Simulation summary

When a Cl-for-Se substitution in hafnium diselenide (P-3m1, #164) is calculated with a hydrogen-like model (on r²SCAN+rVV10's band mass) (remark: a hydrogen-like estimate), the donor ionization energy ΔE$_D$ from the conduction band edge is 0.01 eV and the deepest defect energy level (above the VBM or below the CBM, whichever is closer) is 0.01 eV.